Simulation summary

Ga3Al5N7P (space group P3m1), Cd-for-Al substitution (site 1 of 5), sublattice concentration 1/15; r²SCAN; cell length a 3.220 Å; c lattice constant 21.25 Å; mean dopant–neighbour distance over the 4 closest atoms 2.230 Å; ΔV_atom/V_atom 1.593 %
CdCN2 (space group R-3m), B substituting for C, 1 in 16; r²SCAN; cell length a 3.542 Å; c lattice constant 14.59 Å; mean dopant–neighbour distance over the 2 closest atoms 1.335 Å; ΔV_atom/V_atom -0.025 %
In3Ga5C6 (space group Pm); r²SCAN; cell length a 6.307 Å; lattice constant b 3.465 Å; c lattice constant 9.612 Å; density 6.253 g/cm³; average nearest-neighbour interatomic distance 2.042 Å; β (conventional cell) 104.7 °
Ir3Co5 (space group I4/mmm), Al substituting for Co (next to 8 Co and 4 Ir), 1 in 20; r²SCAN; cell length a 5.276 Å; c lattice constant 7.222 Å; mean dopant–neighbour distance over the 12 closest atoms 2.657 Å; ΔV_atom/V_atom 0.443 %
Sr6NbO8 (space group I4/mmm), Cl-for-O substitution (6-fold site), sublattice concentration 1/16; r²SCAN; cell length a 7.240 Å; c lattice constant 10.24 Å; mean dopant–neighbour distance over the 6 closest atoms 2.725 Å; ΔV_atom/V_atom 3.856 %
Rb2Sb2SSe3 (space group P1), Bi-for-Se substitution (site 2 of 3), sublattice concentration 1/12; HSE; cell length a 6.978 Å; lattice constant b 6.952 Å; c lattice constant 7.224 Å; mean dopant–neighbour distance over the 2 closest atoms 2.932 Å; ΔV_atom/V_atom 2.310 %
Mg5ZnO6 (space group P-3m1), In-for-Zn substitution, sublattice concentration 1/4; r²SCAN; cell length a 3.003 Å; c lattice constant 14.77 Å; mean dopant–neighbour distance over the 6 closest atoms 2.226 Å; ΔV_atom/V_atom 2.617 %
WMo3Se3Te5 (space group P1); r²SCAN+rVV10; cell length a 3.450 Å; lattice constant b 5.976 Å; c lattice constant 14.24 Å